Calculated properties

| formula | space group | system | theory | remark | result |
|---|---|---|---|---|---|
| NiF2 in its bulk form | P42/mnm | etch reaction NiF2(s) + 2 Hacac(g) → Ni(acac)2(g) + 2 HF(g) | ωB97M-V//r2SCAN+rVV10 | only r2SCAN+rVV10 has a lab check's verdict; another spin state is close in energy | overall reaction energy per atom removed 1.90 eV |
| amorphous InGaZnO4 with a low mass density of 5.24 g cm⁻³ | - | Zn atom (bonded to 4 O at 1.93 to 2.00 Å), pristine structure from quench run 2 | r2SCAN meta-GGA | such values missed their lab check; a learned potential made the glass | quadrupole coupling C_Q of ⁶⁷Zn 25.6 MHz; field-gradient asymmetry η 0.23 |
| 4H-silicon carbide | - | Zn(Si), 4H polytype, charge 0, spin 1, on the hexagonal site of Si, about Cs symmetry, nucleus: Si with 4 C at 1.85 to 1.89 Å, 1.85 Å from the atom with the most spin, mean of 2 alike | HSE06 hybrid DFT | the isotropic part lacks core polarization | principal ²⁹Si hyperfine value (smallest in size) 10.2 MHz; principal ²⁹Si hyperfine value (middle in size) 11.3 MHz; principal ²⁹Si hyperfine value (largest in size) 11.5 MHz |
| an isolated pair of neutral Ga and In atoms | - | lowest electronic state found, head-on collision, by centre-of-mass energy | scalar-relativistic r2SCAN | not checked against measurements | distance of closest approach (at 1000 eV) 0.634 Å; distance of closest approach (at 3000 eV) 0.457 Å |
| reaction SiH2OC(CH3)(CHC(CH3)(O))* → SiHOC(CH3)(CHC(CH3)(O))* + H* on Ni/Si-terminated NiSi(010) (axes b < a < c) | - | - | harmonic transition-state theory on RPBE//rev-vdW-DF2 | - | log10 of the forward rate constant in s⁻¹ (200 °C) 12.2; log10 of the forward rate constant in s⁻¹ (300 °C) 12.4; log10 of the forward rate constant in s⁻¹ (400 °C) 12.6; log10 of the backward rate constant in s⁻¹ (300 °C, per site at unit coverages) 10.2 |
| tetragonal (P42/nmc) Hf0.5Zr0.5O2 with Cr on 18.8% of the cation sites and compensating vacancies on 4.69% of the O sites | - | stress-free, one quasi-random Hf13Zr13Cr6O61 cell | DFT (PBEsol) | the same calculation in r2SCAN+rVV10 missed its lab check; the tetragonal cell is distorted, and is tetragonal only on average; the gap is narrow, which makes responses unsure | mean static permittivity (at fixed strain) 27.7; lowest principal static permittivity (at fixed strain) 23.1; middle principal static permittivity (at fixed strain) 27.1; highest principal static permittivity (at fixed strain) 32.7 |
| In-Ga-Zn oxide (amorphous, 5:1:6 metal atomic ratio) | - | Ga atom (bonded to 4 O; 3.50 Å from the defect) at an O vacancy holding two H (charge 0; as two H on metals; the missing O was bonded to 3 In; nearest metals In at 2.0 Å, In at 2.4 Å, In at 2.5 Å, In at 2.6 Å and In at 3.1 Å) | r2SCAN meta-GGA | such values missed their lab check; a learned potential made the glass; includes a lasting rearrangement of the glass | quadrupole coupling C_Q of ⁷¹Ga 18.2 MHz; field-gradient asymmetry η 0.85 |
| H-terminated Si0.5Ge0.5(100)-(2×1) (one H per dimer atom) | - | band of the Si-H stretch of SiH bonded to Ge and two Si (mixed with the Si-H stretch of SiH bonded to two Ge and Si; one mode per cell), 1.2 nm² surface cell | r2SCAN+rVV10 | not checked against measurements; this method's intensities are noisy on Si and Ge, and weak ones by twofold or more; one random arrangement of the alloy | infrared intensity (per cell, field normal to the surface) 3.8 km/mol |
| amorphous gallium zinc oxide (1:1 Ga:Zn) with one O replaced by N | - | at an O site with original bond lengths of 1.84 and 1.86 Å (Ga–O) and 1.94 Å (Zn–O) | HSE06 hybrid DFT | a learned potential made the glass; not checked against measurements, and a related check on crystals missed; the RPA puts such levels lower in energy; one site in one model | transition level below conduction band (+1/-1) 1.11 eV |
| α-Al2O3 | R-3c | vacancy of O next to interstitial H, charge -1, C1 symmetry | PBEsol at r2SCAN's lattice | - | bond length H-Al (the shortest at the defect) 1.562 Å |
| wet-etch step in which HBr in water breaks the In-O bond of the In2O3 cluster model In(OH)2(H2O)-OIn(OH)2(H2O) | - | 3 extra explicit H2O, [preassociated etchant] = 1 M, via initial coordination of the entering group to the metal | ωB97M-V/C-PCM//B3LYP-D4 | this method missed its lab check; the change with temperature is unreliable; a structure keeps a stray imaginary mode; the metal has fewer neighbors than in many solids, so may react far more easily than its film; the metal may hold too few waters; ωB97M-V's barriers on metals are below measured ones; forms with a further bridge, which can be much lower, were left out | log10 of the Eyring rate per bond in s⁻¹ (80 °C, 1 mol/L of preassociated etchant) 7.1 |
| gaseous MoCl2(OH) | - | name: dichloro(hydroxo)molybdenum | r2SCAN-D4//ωB97X-D3(BJ) | not checked against measurements | vertical ionization energy 8.69 eV; adiabatic ionization energy 8.27 eV; vertical electron affinity 1.04 eV; adiabatic electron affinity 1.73 eV; anion vertical detachment energy 2.79 eV |